HSE06 hybrid DFT predicts that the lanthanum molybdenum nitride LaMoN3 (space group P21/m) has an average distance from La to its 6 nearest neighbors of 2.499 angstrom.